rev-vdW-DF2 gives the cyclo[C(CH₃)CH₂CH₂CHCHCH] surface species on molybdenum (110) a shortest C-Mo distance (adsorbate C, surface Mo) of 2.14 Å, a shortest H-Mo distance (adsorbate H, surface Mo) of 1.94 Å, a longest intra-adsorbate C-C bond length of 1.53 Å and a length of the C–H bond in the adsorbed state of 1.17 Å.
rev-vdW-DF2 predicts that CH3C(C)CH3 adsorbed on Mo/N-terminated β-Mo2N(001) has a shortest C-Mo distance (adsorbate C, surface Mo) of 2.19 Å and a longest intra-adsorbate C-C bond length of 1.52 Å.